Calculated properties

FrRuCl4F2 [P-1] by r2SCAN meta-GGA (remark: not the ground state; doubtful) → hole eff. mass (directional harmonic avg.) 4.470 m_0
ordered Cs1.5Rb0.5Te [P-4m2] by vdW-DF3-opt1 → C13 9.37 GPa, C33 18.68 GPa, C44 3.63 GPa, Poisson's ratio from the Hill-averaged bulk and shear moduli 0.354, polycrystalline P-wave velocity 2.183 km/s, transverse sound velocity vt of the polycrystalline aggregate 1.037 km/s
Ca2RhAgGa [Imm2], on the lattice of Ca2RhCuGa by MACE-MPA-0 (machine-learned potential) (remark: without LO-TO splitting) → highest Γ-point phonon frequency 246 cm-1
ZrO2 [P42/nmc], +4.5% shear strain between [100] and [001] by DFT (PBEsol) → lowest ω_opt(Γ) (< 0 if imaginary) 124.2 cm-1, average κL at 300 K 5.434 W/m·K, κph(300 K) perpendicular to the c axis 5.942 W/m·K, lattice thermal conductivity parallel to c (300 K) 4.419 W/m·K, isotopically pure lattice thermal conductivity κ_pure at 300 K, averaged over x, y and z 5.453 W/m·K [experiment: unstrained ZrO2 (P42/nmc): thermal conductivity 2.3 W/(m K) (TZP ceramic); unstrained ZrO2 (tetragonal (Y-TZP), P42/nmc): thermal conductivity 3 W/(m K) (ceramic, yttria-stabilised); unstrained ZrO2 (tetragonal, P42/nmc): thermal conductivity 2.5 W/(m K) (ceramic, 293 K, Y2O3-stabilised (Y-TZP))]
Be4ZnCd3Se8 [P1] by OFR2 (remark: doubtful: it includes the strain energy of another functional's geometry) → ΔH_mix relative to BeZnSe2 (Pna21) and BeCdSe2 (Pna21) 5.629 meV/atom
GaAl2BAs4 [Pmm2] by GFN1-xTB (tight binding) (remark: without LO-TO splitting) → highest Γ-point phonon frequency 548 cm-1
CaCu2SiSe4 [I-42m] by HSE06 hybrid DFT (remark: without LO-TO splitting) → highest Γ-point phonon frequency 424 cm-1
Pt2Cd3 [P-3m1] by r2SCAN meta-GGA → lowest ω_opt(Γ) (< 0 if imaginary) 72.70 cm-1
Ga6P5As [Pmm2] by DFT (PBEsol) → theoretical energy gap 1.31 eV
La2SnSe [P4/mmm] by mBEEF → volume per atom 31.9 A^3/atom
Nb3Ir2NiZnAl2 [Amm2] by HSE12s → theoretical energy gap 0.00 eV
ReSn4 [Fmmm], on the lattice of MnSn4 by LDA+SOC → DOS within ~0.4 eV of EF 0.469 states/eV per atom